Calculated properties

At the r²SCAN level, Y5Ir2Zn (I4/mcm) shows a states at Fermi level with spin-orbit coupling of 0.66 per eV per atom and a cohesive energy with spin-orbit coupling of 4.97 eV/atom.
At the r2SCAN+rVV10 level, CsRb<sub>2</sub>H<sub>3</sub> (#164) shows an energy above hull of 5 meV/atom, a cohesive energy of 1.86 eV/atom and a density of 3.05 g/cm³.
At the r²SCAN level, LiAgSe (Pmn21) shows an energy above hull of 21 meV/atom, a cohesive energy of 3.08 eV/atom and a density of 5.34 g/cm³.
At the r²SCAN level, Zr<sub>3</sub>Pd<sub>7</sub> (#12) shows a volume of 16.6 Å³ per atom.